First-principles data

CuAu-ordered Ga2PAs, -3% (001) biaxial strain
functional: PBEsol
perpendicular strain ε_⊥ along the (001) normal: 2.583 %

rutile germanium(IV) oxide (No. 136), -0.5% (001) biaxial strain
functional: PBEsol
perpendicular strain ε_⊥ along the (001) normal: 0.322 %

tetragonal ScAlN2 (No. 115), -0.8% (001) biaxial strain
functional: PBEsol
perpendicular strain ε_⊥ along the (001) normal: 0.985 %

OsO2 (P42/mnm), +2% biaxial strain in the (001) plane
functional: PBEsol
perpendicular strain ε_⊥ along the (001) normal: -1.417 %

tetragonal Sn2GeSi (No. 115), +2.4% (001) biaxial strain
functional: r2SCAN
perpendicular strain ε_⊥ along the (001) normal: -1.977 %

white tin (elemental tin), +0.8% (001) biaxial strain
functional: PBEsol
perpendicular strain ε_⊥ along the (001) normal: -0.881 %

cassiterite (tin(IV) oxide), +3% (001) biaxial strain
functional: PBEsol
perpendicular strain ε_⊥ along the (001) normal: -1.876 %

Sc3AlN4 (I4/mmm), +1% biaxial strain in the (001) plane
functional: PBEsol
perpendicular strain ε_⊥ along the (001) normal: -0.569 %

tetragonal sodium zinc antimonide (No. 129), +1% (001) biaxial strain
functional: PBEsol
perpendicular strain ε_⊥ along the (001) normal: -0.763 %

tetragonal lead(II) titanate (No. 99), +2% (001) biaxial strain
functional: PBEsol
perpendicular strain ε_⊥ along the (001) normal: -3.999 %

tetragonal MgZnO2 (No. 123), +2.4% (001) biaxial strain
functional: PBEsol
perpendicular strain ε_⊥ along the (001) normal: -1.964 %

tetragonal silicon(IV) sulfide (No. 122), -4.5% (001) biaxial strain
functional: PBEsol
perpendicular strain ε_⊥ along the (001) normal: 5.161 %